Calculated properties

Crystal; Case; Method; Remark; Bulk-to-segregation-site energy difference for the solute, substitutional in bulk WSi2 as reference (negative = exothermic segregation) [eV]
C substituting for Si at the (211) twin boundary in C11b WSi2; substituting for Si 0.9 Å from the boundary plane, one solute atom per 0.85 nm²; r²SCAN; "not checked against measurements; the solute relaxes over 1 Å off that site"; -1.49